W2MoSi6 [C2/m], -0.75% biaxial strain in the (001) plane by PET-MAD-S 1.6 (machine-learned potential) → energy relative to the unstrained cell 2.101 meV/atom, mean in-plane stress, positive in tension -3.514 GPa
Ag5CuSn2 [Pm], +2% uniaxial strain along [010] by PET-OMat-S (machine-learned potential) → energy relative to the unstrained cell 0.931 meV/atom, uniaxial stress, positive in tension 0.787 GPa
HgCdSTe [R3m], +1.5% biaxial strain in the (10-10) plane, other dimensions held by Stillinger-Weber (force field) → energy relative to the unstrained cell 4.656 meV/atom, mean in-plane stress, positive in tension 1.672 GPa
ordered Ba0.5Sr0.5TiO3 [P4/mmm], +1.5% uniaxial strain along [001], other dimensions held by PET-OMAD-S (machine-learned potential) → energy relative to the unstrained cell 2.528 meV/atom, uniaxial stress, positive in tension 4.336 GPa